{"formula": "Ti(CH3CH(CH3)O)N adsorbed on N/Ti-terminated TiN(100)", "xc": "rev-vdW-DF2", "smallest bond length between Ti of the adsorbate and N of the surface [Å]": 1.91, "minimum Ti-Ti bond length between adsorbate and surface [Å]": 2.75, "smallest bond length between O of the adsorbate and Ti of the surface [Å]": 2.20, "smallest bond length between N of the adsorbate and Ti of the surface [Å]": 1.82, "intra-adsorbate C–C bond length [Å]": 1.52, "internal Ti-O bond length of the adsorbate [Å]": 1.98}
{"formula": "gas-phase oxidative addition Rh(EtCp) + SiH4 → RhH(EtCp)(SiH3)", "xc": "PBE0-D3(BJ)//ωB97X-D3(BJ)", "remark": "the same calculation in ωB97M-V missed its lab check on activation energies", "TS enthalpy at 298 K vs. separated reactants (triplet path, step 2 of 2) [kJ mol⁻¹]": -78.2}
{"formula": "gas-phase reaction InH2(SiH3) → InH + SiH4", "xc": "ωB97M-V//PBE0-D3(BJ)", "remark": "not checked against measurements", "ΔH_298K for the reaction [kJ mol⁻¹]": 26.7, "Gibbs free energy of reaction at 298 K and 1 bar [kJ mol⁻¹]": 2, "Gibbs free energy of reaction at 500 K and 1 bar [kJ mol⁻¹]": -16, "Gibbs free energy of reaction at 700 K and 1 bar [kJ mol⁻¹]": -32}
{"formula": "D03 Ni₃Sb", "case": "r²SCAN geometry", "xc": "LAK + Boltzmann transport with a constant mean free path", "remark": "the same calculation in r2SCAN missed its lab check; the lattice has imaginary phonons at 295 K in one or more functionals", "low-field Hall coefficient R0 at T = 295 K [×10⁻¹⁰ m³/C]": 0.152}
{"formula": "uncovered InP(110) surface", "case": "reaction MoO2Cl2 → MoO2Cl* + Cl* (dissociative adsorption), periodic surface cell, 1.47 nm²", "xc": "HSE06-D3(BJ)//r2SCAN+rVV10", "remark": "r2SCAN+rVV10 missed its lab check on barriers", "barrier height referenced to the adsorbed state [eV]": 0.06, "transition-state energy relative to the separated reactants [eV]": -1.70, "reverse reaction barrier [eV]": 0.46}
{"formula": "theta-dinickel silicide", "sg": "P6₃/mmc", "case": "r²SCAN geometry", "xc": "HSE06 hybrid DFT", "remark": "the lattice has imaginary phonons at 295 K in one or more functionals", "⟨vF⟩ [×10⁵ m/s]": 7.39}
{"formula": "hydrogen-terminated silicon (111) with one hydrogen atom on every surface atom", "case": "band of the umbrella of CH3 bonded to C (3 modes per cell) at the reacting site after the step Si-H* + Hf(NEtMe)4 → Si-Hf(NEtMe)3* + HNEtMe, supercell cross-section 1.2 nm²", "xc": "GGA-PBEsol", "remark": "not checked against measurements; the product may have lower forms", "out-of-plane IR intensity per cell [km/mol]": 0.1}
{"formula": "adsorbate-free Mo(110)", "case": "C atom (bonded to 2 H and C, and to 3 Mo of the surface) of intact adsorbed C2H4, θ = 0.89 nm⁻²", "xc": "PBEsol ΔSCF on r2SCAN+rVV10 geometries", "remark": "not checked against measurements; at best metastable, as a reacted form is lower", "binding-energy shift ΔEB of the C 1s level from that of C bound to 2 H and one C in gaseous C₂H₄ after addition of the adsorbate-free surface's work function φ [eV]": -1.71}
{"formula": "monoclinic zirconia", "sg": "P2₁/c", "case": "Ag_Zr", "xc": "HSE06 hybrid DFT", "shortest Ag–O bond length, q = +1 [Å]": 1.95, "Δr(Ag) from the lattice site, q = +1 [Å]": 0.29, "shortest Ag–O bond length, q = 0 [Å]": 1.95, "Δr(Ag) from the lattice site, q = 0 [Å]": 0.29, "shortest Ag–O bond length, q = -1 [Å]": 1.94, "Δr(Ag) from the lattice site, q = -1 [Å]": 0.74}
{"formula": "gaseous BFCl2", "case": "name: dichlorofluoroborane", "xc": "r2SCAN-D4//ωB97X-D3(BJ)", "IE_ad [eV]": 11.44}
{"formula": "the gas-phase dissociation HNiPr2⁺ → NiPr2⁺ (rearranged) + H", "case": "parent molecule: diisopropylamine", "xc": "ωB97M-V//ωB97X-D3(BJ)", "remark": "not checked against measurements", "E_diss at 0 K [eV]": 1.32}
{"formula": "Co_Al at the Σ5 (210)[001] STGB in L1₂ Al₃Sc", "case": "one solute per 1.12 nm² of boundary area", "xc": "GGA-PBEsol", "remark": "not checked against measurements", "E_seg at the most stable segregation site, relative to a substitutional site in bulk Al₃Sc (negative if bound) [eV]": -1.07}
{"formula": "m-hafnium oxide", "case": "Ruᵢ, charge -1, spin 1/2, about C1 symmetry, nucleus: Hf with 7 O at 2.06 to 2.32 Å and 1 Ru at 2.68 Å, 2.68 Å from the atom with the most spin", "xc": "HSE06 hybrid DFT", "remark": "hardly checked against measurements for such a metal; this charge is never the stable one; the isotropic part lacks core polarization", "¹⁷⁷Hf A-tensor eigenvalue of smallest magnitude [MHz]": 8.09, "intermediate-magnitude principal value of the ¹⁷⁷Hf hyperfine tensor [MHz]": 8.59, "principal component of A(¹⁷⁷Hf) with the largest absolute value [MHz]": 13.1}
{"formula": "surface reaction TaBr₂(ads) + H(ads) → TaBr(ads) + HBr(ads) on N-terminated ε-TaN(101̄1)", "xc": "harmonic transition-state theory on rev-vdW-DF2", "remark": "this method missed its lab check on barriers; only an estimate, as no saddle converged", "log10 of the forward rate constant in site⁻¹ s⁻¹ at 200 °C and unit coverages": -18.4, "log10 of the forward rate constant in site⁻¹ s⁻¹ at 300 °C and unit coverages": -12.7, "log10 of the forward rate constant in site⁻¹ s⁻¹ at 400 °C and unit coverages": -8.7, "base-10 logarithm of the per-site reverse rate constant in s⁻¹ at 300 °C and unit coverages": 6.8}
{"formula": "insertion channel of the gas-phase SiH₂ + SiH₂Cl₂ reaction leading to SiH₂ClSiH₂Cl", "xc": "CCSD(T)//ωB97X-D3(BJ)", "298 K reaction enthalpy [kJ mol⁻¹]": -212.6}
{"formula": "Hf₀.₅Zr₀.₅O₂:Nd (Pca2₁, 12.5% cation-site substitution, 3.12% of O sites vacant for charge balance)", "case": "unstressed, disorder represented by a single Hf₁₄Zr₁₄Nd₄O₆₂ quasirandom cell", "xc": "DFT-LDA", "remark": "not checked against measurements; 4f levels left out", "calculated Eg (counting any defect levels) [eV]": 3.66}
{"formula": "alpha-AlF3", "sg": "R-3c", "case": "interstitial Cu, in the growth that favours it most, with chemical potentials relative to the elements of 0 eV for Cu", "xc": "r2SCAN with HSE06 band edges", "remark": "a lower state may be missing; an unsure finite-size correction; not checked against measurements", "charge-state +3 formation energy (EF at the VB maximum) [eV]": -5.53, "charge-state +2 formation energy (EF at the VB maximum) [eV]": -5.84}
{"formula": "tellurium-doped ZrO₂ in the polar Pca2_1 phase, Te on 6.25% of cation sites", "case": "no applied stress, one quasirandom Zr₃₀Te₂O₆₄ supercell, single-domain homogeneous reversal by way of the T phase (P4_2/nmc)", "xc": "r2SCAN+rVV10", "remark": "not checked against measurements", "ferroelectric switching barrier [meV per formula unit]": 60.0, "energy difference between the reversed and initial states at fixed dopant positions [meV per formula unit]": 2.9, "spontaneous polarisation along c, taken as half the switched charge [μC/cm2]": 49.8}
{"formula": "gaseous ClNO2⁻", "case": "doublet, much stretched, anion of: nitryl chloride", "xc": "ωB97X-D3(BJ)", "zero-point energy [eV]": 0.261}
{"formula": "non-crystalline SiO₂ with 4.1 surface OH groups per square nanometer", "case": "reaction O-[C5H15N2Si]* + MoCl5 → O-MoCl4* + [C5H15N2Si]Cl at a full inhibitor layer of tris(dimethylamino)(methyl)silane (bound by SiMe(NMe2)3 + H* → SiC5H15N2* + C2H7N; 1.4 per nm²), 10 Pa gas pressure, 1.45 nm² cell", "xc": "transition-state theory on r2SCAN+rVV10", "remark": "not checked against measurements; one patch of a glass that a learned potential made; the adsorbed precursor is ionized, so this holds only at about one per cell; the slab has a lower form; with estimated vibrations", "log10(A / s⁻¹) for the reaction from the adsorbed state at 400 °C": 12.2, "log10(k/s⁻¹) from the adsorbed state at 400 °C": -2.0}
{"formula": "Lu-doped wurtzite Al₀.₆₇Sc₀.₃₃N with Lu on 4.17% of cation sites", "case": "unstressed, disorder represented by a single Al₃₀Sc₁₆Lu₂N₄₈ quasirandom cell", "xc": "r2SCAN+rVV10", "remark": "the same calculation in HSE06 missed its lab check", "calculated Eg (counting any defect levels) [eV]": 3.68}
{"formula": "monoclinic IGZO", "sg": "P2/m", "case": "Mn_Ga, ordered cations, spin moment of 4 μB in the 0 charge state and 5 μB in the -1 charge state", "xc": "HSE06 hybrid DFT", "remark": "such barriers missed their lab check, and real ones can be far lower", "classical barrier to electron trapping by the defect in charge state 0, from configuration-coordinate curves [eV]": 0.30}
{"formula": "cubic iridium", "sg": "Fm3̄m", "case": "ruthenium replacing iridium at the intrinsic stacking fault on the (111) plane", "xc": "r2SCAN meta-GGA", "remark": "not checked against measurements", "E_seg at the site nearest the fault plane, negative for binding [eV]": -0.080}
{"formula": "trigonal tantalum hemicarbide", "sg": "P3̄m1", "case": "Al_C, rich limits from the elemental reference phases or the onset of spontaneous vacancy formation, neglecting secondary compound phases", "xc": "PBEsol on r2SCAN geometries", "remark": "not checked against measurements", "E_sol(Al), Ta-rich, μ_Al = E_bulk(Al) [eV]": 4.58, "E_sol(Al), C-rich, μ_Al = E_bulk(Al) [eV]": 6.58}
{"formula": "gaseous MnBr(CO)3⁺", "case": "sextet, cation of: bromotricarbonylmanganese", "xc": "ωB97X-D3(BJ)", "q_Hirshfeld(Mn) [e]": 0.41, "q_Hirshfeld(Br) [e]": -0.17, "Hirshfeld fragment charge of each CO ligand [e]": 0.25, "spin population (Hirshfeld) of the manganese atom": 4.53, "spin population (Hirshfeld) of the bromine atom": 0.23, "spin population per CO ligand (Hirshfeld)": 0.08}
{"formula": "Langmuir–Hinshelwood reaction between Mo(NH)F₆* and H* giving Mo(NH)F₅* and HF* on Mo/N-terminated beta-Mo₂N(001)", "xc": "r2SCAN+rVV10//rev-vdW-DF2", "remark": "the same calculation in rev-vdW-DF2 missed its lab check; may include the slab's own magnetism; only an estimate, as no saddle converged", "activation barrier from reactants adsorbed at infinite separation [eV]": 1.27}
{"formula": "the gas-phase dissociative ionization e⁻ + GeCl2(SMe2) → GeCl2⁺ + Me2S + 2 e⁻", "xc": "ωB97M-V//ωB97X-D3(BJ)", "remark": "not checked against measurements", "minimum energy thermochemically required for the reaction at 0 K [eV]": 10.91}
{"formula": "c-indium oxide", "case": "Cuᵢ", "xc": "G0W0 from r2SCAN + r2SCAN relaxation energies", "remark": "a lower state may be missing; less sure for a partly filled d or f shell; the host's gap may be too narrow; not converged with the cell's size; not checked against measurements", "(2+/+) double donor level above the valence band [eV]": 1.50}
{"formula": "gaseous CHCl", "case": "name: chloromethylene", "xc": "binary-encounter-Bethe (BEB) theory on Hartree-Fock orbitals with an ωB97M-V threshold", "remark": "a ground state's spin is unsure", "peak electron-impact total ionization cross section (TICS) [Å²]": 5.49}
{"formula": "perovskite SrTiO₃ with 1 Sr replaced by La and 1 Ti by Al in a supercell of 4 formula units", "case": "epitaxial (001) film at a biaxial strain of +1%, most stable of the arrangements tested, P1 structure", "xc": "r2SCAN+rVV10", "remark": "not checked against measurements; for one orientation of the dopants", "ECN of La": 10.9, "maximum La displacement from the ideal position [Å]": 0.10, "average bond length at the Ti sites [Å]": 1.954, "shortest nearest-neighbour bond length at Ti sites [Å]": 1.915, "ECN of Ti": 6, "maximum Ti displacement from the ideal position [Å]": 0.04}
{"formula": "an adatom of Cu on free-standing monolayer 1T-PtSe2", "xc": "r2SCAN+rVV10", "remark": "not checked against measurements", "zero-charge defect formation energy, bulk fcc copper reservoir [eV]": 1.90}
{"formula": "YF₃ surface with (010) orientation", "case": "reaction Y(NMe2)* + F* + Ga(NMe2)3(g) → Y(NMe2)2* + GaF(NMe2)2(g) at a top Y atom (originally bonded to 8 F), 1.66 nm^2 surface supercell", "xc": "rev-vdW-DF2//r2SCAN+rVV10", "remark": "not checked against measurements; a state may be metastable", "reaction energy of the ligand's uptake [eV]": 0.82}